According to r2SCAN, Ca2B5C7 (Pmm2, #25) has a magnetization M of 0.00 μB per atom.

According to r2SCAN+rVV10, Mg2GeSe3 (Imm2, #44) has a mean atomic volume of 21.1 Å3/atom.

According to r2SCAN+rVV10, lead(IV) sulfide (C2/c, #15) has an elastic shear modulus of 15 GPa and a Young's modulus of 40 GPa.

According to r2SCAN+U, Mg4VO5 (P-3m1, #164) has a calculated minimum direct band gap of 2.71 eV.

According to HSE06, NbSiO4 (I41/amd, #141) has a calculated band-gap energy of 2.25 eV.

According to r2SCAN, Cu2ZnSiTeSe3 (Cm) has a bulk elastic modulus of 67 GPa.

At the PBEsol, with HSE06's band energies level, GeSi3C4 (P-4m2, #115) (carriers: electrons) shows an electron mobility along the highest-mobility axis (full matrix elements) of 2500 cm2/V·s, an in-plane (basal) mobility of electrons in a uniaxial crystal of 1400 cm2/V·s, an electron mobility μe in the [001] direction of 2500 cm2/V·s, an electron weighted mobility μw (mobility × DOS mass^(3/2)) of 580 cm2/V·s, an electron transport relaxation time τe of 320 fs and an absolute value of the Seebeck coefficient S at n = 10¹⁸ cm⁻³ (n-type, same model) of 360 uV/K.

When Co2P (Pnma) is measured, the density is 7.55 g/cm³ (theoretical density). At the PBEsol level, dicobalt phosphide (Fm-3m, #225) shows a theoretical density of 7.47 g cm⁻³, a formation energy with respect to competing phases of -74 meV atom⁻¹ and an electronic DOS g(EF) of 0.47 per eV per atom.

According to PBEsol, TiNbS2 (Imm2, #44) has a mean atomic volume of 14.8 Å3/atom.

At the r2SCAN level, BaGeSi (P21/m, #11) shows a calculated minimum direct band gap of 1.02 eV.

According to r2SCAN, the beryllium molybdate (100) surface (I-4, #82) has an E_surf of 0.34 J/m2.

At the r2SCAN level, the LiTi2N3 (010) surface (Immm, #71) shows an E_vac − E_VBM of 4.56 eV.